compound	system	theory	remark	result
interstitial H in amorphous In-Ga oxide (In:Ga = 3:1)	180-atom sample no. 8	HISS + transition-state theory with r2SCAN prefactors	a learned potential made the glass; the activation energy is too high, to judge by measurements	log D_0 (base 10, D_0 in cm²/s) from the Arrhenius relation D = D_0 exp(-E_a/kT), q = +1, 100 to 400 °C -1.6
O vacancy in amorphous In–Zn–O with a cation ratio In:Zn of 1:2	simulation cell of 156 atoms, sample ID 6	HSE06 + transition-state theory with r2SCAN prefactors	a learned potential made the glass; not checked against measurements	log D_0 (base 10, D_0 in cm²/s) from the Arrhenius relation D = D_0 exp(-E_a/kT), q = +2, 100 to 400 °C -0.9